Calculated properties

r2SCAN meta-GGA run on Ca₆O₈Zr (Cmc2₁, orthorhombic), (130) surface finished: molecular CH₄ adsorption energy (DFT, r2SCAN) = -0.19 eV